* RbYS2 (R-3m), -1% biaxial strain in the (11-20) plane: PET-OMAD-S (machine-learned potential) E_strain 1.614 meV per atom, average in-plane stress (tensile positive) -0.996 GPa
* ordered Sn0.3Ge0.7 (R3m), +0.75% (0001) biaxial strain: r2SCAN+rVV10 density of electronic states g(E) within roughly 0.2 eV on either side of the Fermi level 0.095 states/eV per atom